First-principles data

Crystal, Symmetry, experiment, Method, Enthalpy of formation [eV/atom]
Ba2As, R3m, -, r2SCAN+rVV10, -0.97
ordered Hg₀.₇₅Cd₀.₂₅S, #121, -, r2SCAN+rVV10, -0.34
Li₇TlGa₈Te₁₆, #81, -, r2SCAN meta-GGA, -0.67
ordered Hf₀.₂₅Zr₀.₇₅C, #221, -, DFT (PBEsol), -0.94
LiRaBiTe₃, #63, -, r2SCAN+rVV10, -1.09
Li₂(NH₃)₂AsH, #5, -, vdW-DF3-opt2, -0.36
KNaNb₂Te₄, #11, -, r2SCAN+rVV10, -0.76
BaSr₂RhBO₂N, #129, -, r2SCAN+rVV10, -1.93
CsZr4Ga2Sn2, Cmmm, -, r2SCAN meta-GGA, -0.53
Cs2Pb2Se3, P213, -, r2SCAN+rVV10, -1.01
Ga₅Al₃GeO₁₄, #146, -, r2SCAN meta-GGA, -2.40
Nb₃₁VGe₁₅B, #8, -, r2SCAN meta-GGA, -0.50
NaV₃O₈, #11, -, r2SCAN+rVV10, -2.51
niccolite (NiAs), -, "formation enthalpy = -72 kJ/mol (hexagonal, 298 K)", r2SCAN meta-GGA, -0.29
Ac₅Sb₄F₃, #5, -, r2SCAN+rVV10, -2.46
NdMnTi₂O₆, #137, -, r2SCAN meta-GGA, -3.15